monoclinic La2HgS4 in C2/m by AMSET without the carriers' screening of phonons (r²SCAN's bands fitted to HSE06's, with spin-orbit coupling) → Fröhlich scattering fraction for holes in the impurity-free crystal at 900 K 93 %, p-type power factor anisotropy at 900 K (AMSET, best-axis peak over worst-axis value at the same doping) 2.7, AMSET best-axis power factor S²σ at optimal hole doping at 900 K 2.2 μW/(cm K²), AMSET-predicted p-type electrical conductivity at a carrier density of 10¹⁹ cm⁻³ and T = 900 K 1 S/cm, hole mobility at p = 10¹⁹ cm⁻³ and 900 K (AMSET) 0.0 cm2/V·s
monoclinic In4(P2S6)3 in P21/c by AMSET without the carriers' screening of phonons (r²SCAN's bands fitted to HSE06's, with spin-orbit coupling) → Fröhlich scattering fraction for holes in the impurity-free crystal at 900 K 96 %, p-type power factor anisotropy at 900 K (AMSET, best-axis peak over worst-axis value at the same doping) 7.4, AMSET best-axis power factor S²σ at optimal hole doping at 900 K 3.2 μW/(cm K²), AMSET-predicted p-type electrical conductivity at a carrier density of 10¹⁹ cm⁻³ and T = 900 K 2 S/cm, hole mobility at p = 10¹⁹ cm⁻³ and 900 K (AMSET) 1 cm2/V·s
MgCd3Se4 in P-43m by AMSET without the carriers' screening of phonons (r²SCAN's bands fitted to HSE06's, with spin-orbit coupling) → Fröhlich scattering fraction for holes in the impurity-free crystal at 900 K 94 %, p-type power factor anisotropy at 900 K (AMSET, best-axis peak over worst-axis value at the same doping) 1.0, AMSET best-axis power factor S²σ at optimal hole doping at 900 K 11.5 μW/(cm K²), AMSET-predicted p-type electrical conductivity at a carrier density of 10¹⁹ cm⁻³ and T = 900 K 7 S/cm, hole mobility at p = 10¹⁹ cm⁻³ and 900 K (AMSET) 5 cm2/V·s
SnGeO3 in R-3 by AMSET without the carriers' screening of phonons (r²SCAN's bands fitted to HSE06's, with spin-orbit coupling) → Fröhlich scattering fraction for holes in the impurity-free crystal at 900 K 94 %, p-type power factor anisotropy at 900 K (AMSET, best-axis peak over worst-axis value at the same doping) 1.1, AMSET best-axis power factor S²σ at optimal hole doping at 900 K 3.0 μW/(cm K²), AMSET-predicted p-type electrical conductivity at a carrier density of 10¹⁹ cm⁻³ and T = 900 K 14 S/cm, hole mobility at p = 10¹⁹ cm⁻³ and 900 K (AMSET) 9 cm2/V·s
tetragonal MgBeSi2Sb4 in I-4 by AMSET without the carriers' screening of phonons (r²SCAN's bands fitted to HSE06's, with spin-orbit coupling) → Fröhlich scattering fraction for holes in the impurity-free crystal at 900 K 71 %, p-type power factor anisotropy at 900 K (AMSET, best-axis peak over worst-axis value at the same doping) 1.0, AMSET best-axis power factor S²σ at optimal hole doping at 900 K 54.5 μW/(cm K²), AMSET-predicted p-type electrical conductivity at a carrier density of 10¹⁹ cm⁻³ and T = 900 K 171 S/cm, hole mobility at p = 10¹⁹ cm⁻³ and 900 K (AMSET) 107 cm2/V·s
rhombohedral LaAg3S3 in R-3 by AMSET without the carriers' screening of phonons (r²SCAN's bands fitted to HSE06's, with spin-orbit coupling) → Fröhlich scattering fraction for holes in the impurity-free crystal at 900 K 97 %, p-type power factor anisotropy at 900 K (AMSET, best-axis peak over worst-axis value at the same doping) 1.1, AMSET best-axis power factor S²σ at optimal hole doping at 900 K 7.0 μW/(cm K²), AMSET-predicted p-type electrical conductivity at a carrier density of 10¹⁹ cm⁻³ and T = 900 K 3 S/cm, hole mobility at p = 10¹⁹ cm⁻³ and 900 K (AMSET) 2 cm2/V·s
monoclinic Cd2ZnTe3 in Cc by AMSET without the carriers' screening of phonons (r²SCAN's bands fitted to HSE06's, with spin-orbit coupling) → Fröhlich scattering fraction for holes in the impurity-free crystal at 900 K 91 %, p-type power factor anisotropy at 900 K (AMSET, best-axis peak over worst-axis value at the same doping) 1.1, AMSET best-axis power factor S²σ at optimal hole doping at 900 K 15.3 μW/(cm K²), AMSET-predicted p-type electrical conductivity at a carrier density of 10¹⁹ cm⁻³ and T = 900 K 25 S/cm, hole mobility at p = 10¹⁹ cm⁻³ and 900 K (AMSET) 15 cm2/V·s
tetragonal Ga2TeSe2 in I41md by AMSET without the carriers' screening of phonons (r²SCAN's bands fitted to HSE06's, with spin-orbit coupling) → Fröhlich scattering fraction for holes in the impurity-free crystal at 900 K 97 %, p-type power factor anisotropy at 900 K (AMSET, best-axis peak over worst-axis value at the same doping) 1.2, AMSET best-axis power factor S²σ at optimal hole doping at 900 K 3.8 μW/(cm K²), AMSET-predicted p-type electrical conductivity at a carrier density of 10¹⁹ cm⁻³ and T = 900 K 6 S/cm, hole mobility at p = 10¹⁹ cm⁻³ and 900 K (AMSET) 4 cm2/V·s
orthorhombic Ca3Sn2O7 in Cmc21 by AMSET without the carriers' screening of phonons (r²SCAN's bands fitted to HSE06's, with spin-orbit coupling) → Fröhlich scattering fraction for holes in the impurity-free crystal at 900 K 95 %, p-type power factor anisotropy at 900 K (AMSET, best-axis peak over worst-axis value at the same doping) 2.2, AMSET best-axis power factor S²σ at optimal hole doping at 900 K 0.9 μW/(cm K²), AMSET-predicted p-type electrical conductivity at a carrier density of 10¹⁹ cm⁻³ and T = 900 K 0.00 S/cm, hole mobility at p = 10¹⁹ cm⁻³ and 900 K (AMSET) 0.0 cm2/V·s
orthorhombic ordered Mg0.75Hg0.25O in Pmn21 by AMSET without the carriers' screening of phonons (r²SCAN's bands fitted to HSE06's, with spin-orbit coupling) → Fröhlich scattering fraction for holes in the impurity-free crystal at 900 K 84 %, p-type power factor anisotropy at 900 K (AMSET, best-axis peak over worst-axis value at the same doping) 66.2, AMSET best-axis power factor S²σ at optimal hole doping at 900 K 9.1 μW/(cm K²), AMSET-predicted p-type electrical conductivity at a carrier density of 10¹⁹ cm⁻³ and T = 900 K 1 S/cm, hole mobility at p = 10¹⁹ cm⁻³ and 900 K (AMSET) 1 cm2/V·s
tetragonal CaBeSi2As4 in I-4 by AMSET without the carriers' screening of phonons (r²SCAN's bands fitted to HSE06's, with spin-orbit coupling) → Fröhlich scattering fraction for holes in the impurity-free crystal at 900 K 87 %, p-type power factor anisotropy at 900 K (AMSET, best-axis peak over worst-axis value at the same doping) 1.4, AMSET best-axis power factor S²σ at optimal hole doping at 900 K 18.9 μW/(cm K²), AMSET-predicted p-type electrical conductivity at a carrier density of 10¹⁹ cm⁻³ and T = 900 K 3 S/cm, hole mobility at p = 10¹⁹ cm⁻³ and 900 K (AMSET) 2 cm2/V·s
trigonal Na2PtC2 in P-3m1 by AMSET without the carriers' screening of phonons (r²SCAN's bands fitted to HSE06's, with spin-orbit coupling) → Fröhlich scattering fraction for holes in the impurity-free crystal at 900 K 90 %, p-type power factor anisotropy at 900 K (AMSET, best-axis peak over worst-axis value at the same doping) 369.1, AMSET best-axis power factor S²σ at optimal hole doping at 900 K 126.1 μW/(cm K²), AMSET-predicted p-type electrical conductivity at a carrier density of 10¹⁹ cm⁻³ and T = 900 K 23 S/cm, hole mobility at p = 10¹⁹ cm⁻³ and 900 K (AMSET) 10 cm2/V·s
K2Mg3SiP4 in C222 by AMSET without the carriers' screening of phonons (r²SCAN's bands fitted to HSE06's, with spin-orbit coupling) → Fröhlich scattering fraction for holes in the impurity-free crystal at 900 K 97 %, p-type power factor anisotropy at 900 K (AMSET, best-axis peak over worst-axis value at the same doping) 1.6, AMSET best-axis power factor S²σ at optimal hole doping at 900 K 6.0 μW/(cm K²), AMSET-predicted p-type electrical conductivity at a carrier density of 10¹⁹ cm⁻³ and T = 900 K 4 S/cm, hole mobility at p = 10¹⁹ cm⁻³ and 900 K (AMSET) 3 cm2/V·s
orthorhombic Cu2MgSiSe4 in Pmn21 by AMSET without the carriers' screening of phonons (r²SCAN's bands fitted to HSE06's, with spin-orbit coupling) → Fröhlich scattering fraction for holes in the impurity-free crystal at 900 K 96 %, p-type power factor anisotropy at 900 K (AMSET, best-axis peak over worst-axis value at the same doping) 3.0, AMSET best-axis power factor S²σ at optimal hole doping at 900 K 18.9 μW/(cm K²), AMSET-predicted p-type electrical conductivity at a carrier density of 10¹⁹ cm⁻³ and T = 900 K 11 S/cm, hole mobility at p = 10¹⁹ cm⁻³ and 900 K (AMSET) 7 cm2/V·s
trigonal AlSiCN in P3m1 by AMSET without the carriers' screening of phonons (r²SCAN's bands fitted to HSE06's, with spin-orbit coupling) → Fröhlich scattering fraction for holes in the impurity-free crystal at 900 K 85 %, p-type power factor anisotropy at 900 K (AMSET, best-axis peak over worst-axis value at the same doping) 8.4, AMSET best-axis power factor S²σ at optimal hole doping at 900 K 23.5 μW/(cm K²), AMSET-predicted p-type electrical conductivity at a carrier density of 10¹⁹ cm⁻³ and T = 900 K 11 S/cm, hole mobility at p = 10¹⁹ cm⁻³ and 900 K (AMSET) 7 cm2/V·s
monoclinic ZnBe2Te3 in Cc by AMSET without the carriers' screening of phonons (r²SCAN's bands fitted to HSE06's, with spin-orbit coupling) → Fröhlich scattering fraction for holes in the impurity-free crystal at 900 K 92 %, p-type power factor anisotropy at 900 K (AMSET, best-axis peak over worst-axis value at the same doping) 1.0, AMSET best-axis power factor S²σ at optimal hole doping at 900 K 20.7 μW/(cm K²), AMSET-predicted p-type electrical conductivity at a carrier density of 10¹⁹ cm⁻³ and T = 900 K 45 S/cm, hole mobility at p = 10¹⁹ cm⁻³ and 900 K (AMSET) 28 cm2/V·s
hexagonal Ba3(BO3)P in P63/mmc by AMSET without the carriers' screening of phonons (r²SCAN's bands fitted to HSE06's, with spin-orbit coupling) → Fröhlich scattering fraction for holes in the impurity-free crystal at 900 K 96 %, p-type power factor anisotropy at 900 K (AMSET, best-axis peak over worst-axis value at the same doping) 15.7, AMSET best-axis power factor S²σ at optimal hole doping at 900 K 12.3 μW/(cm K²), AMSET-predicted p-type electrical conductivity at a carrier density of 10¹⁹ cm⁻³ and T = 900 K 4 S/cm, hole mobility at p = 10¹⁹ cm⁻³ and 900 K (AMSET) 2 cm2/V·s
tetragonal LaAgOSe in P4/nmm by AMSET without the carriers' screening of phonons (r²SCAN's bands fitted to HSE06's, with spin-orbit coupling) → Fröhlich scattering fraction for holes in the impurity-free crystal at 900 K 99 %, p-type power factor anisotropy at 900 K (AMSET, best-axis peak over worst-axis value at the same doping) 8.7, AMSET best-axis power factor S²σ at optimal hole doping at 900 K 5.8 μW/(cm K²), AMSET-predicted p-type electrical conductivity at a carrier density of 10¹⁹ cm⁻³ and T = 900 K 5 S/cm, hole mobility at p = 10¹⁹ cm⁻³ and 900 K (AMSET) 3 cm2/V·s
trigonal BaAg2GeS4 in P3121 by AMSET without the carriers' screening of phonons (r²SCAN's bands fitted to HSE06's, with spin-orbit coupling) → Fröhlich scattering fraction for holes in the impurity-free crystal at 900 K 98 %, p-type power factor anisotropy at 900 K (AMSET, best-axis peak over worst-axis value at the same doping) 1.2, AMSET best-axis power factor S²σ at optimal hole doping at 900 K 1.4 μW/(cm K²), AMSET-predicted p-type electrical conductivity at a carrier density of 10¹⁹ cm⁻³ and T = 900 K 5 S/cm, hole mobility at p = 10¹⁹ cm⁻³ and 900 K (AMSET) 3 cm2/V·s
rhombohedral Zn3In2Se6 in R3 by AMSET without the carriers' screening of phonons (r²SCAN's bands fitted to HSE06's, with spin-orbit coupling) → Fröhlich scattering fraction for holes in the impurity-free crystal at 900 K 94 %, p-type power factor anisotropy at 900 K (AMSET, best-axis peak over worst-axis value at the same doping) 1.7, AMSET best-axis power factor S²σ at optimal hole doping at 900 K 8.4 μW/(cm K²), AMSET-predicted p-type electrical conductivity at a carrier density of 10¹⁹ cm⁻³ and T = 900 K 6 S/cm, hole mobility at p = 10¹⁹ cm⁻³ and 900 K (AMSET) 4 cm2/V·s
orthorhombic Mg2ZnSeS2 in Cmc21 by AMSET without the carriers' screening of phonons (r²SCAN's bands fitted to HSE06's, with spin-orbit coupling) → Fröhlich scattering fraction for holes in the impurity-free crystal at 900 K 93 %, p-type power factor anisotropy at 900 K (AMSET, best-axis peak over worst-axis value at the same doping) 3.1, AMSET best-axis power factor S²σ at optimal hole doping at 900 K 8.4 μW/(cm K²), AMSET-predicted p-type electrical conductivity at a carrier density of 10¹⁹ cm⁻³ and T = 900 K 2 S/cm, hole mobility at p = 10¹⁹ cm⁻³ and 900 K (AMSET) 1 cm2/V·s